{"formula": "rhombohedral KLuTe2", "sg": "R-3m, No. 166", "xc": "r²SCAN", "Debye temperature derived from elastic moduli [K]": 193.4}
{"formula": "orthorhombic Ge3O4", "sg": "Pbam, No. 55", "xc": "r²SCAN", "Debye temperature derived from elastic moduli [K]": 371.4}